Simulation summary

Compound & Space group & Functional & Result \\
\hline
intermetallic Ba$_2$In$_6$Ga$_3$ & P$\bar{6}$2m & r2SCAN & d$_{NN}$(In–Ga) 2.79 Å; d$_{NN}$(Ba–In) 3.49 Å \\
intermetallic Ba$_2$Pd$_5$In$_4$ & Fmmm & r2SCAN & enthalpy of formation -0.66 eV/atom \\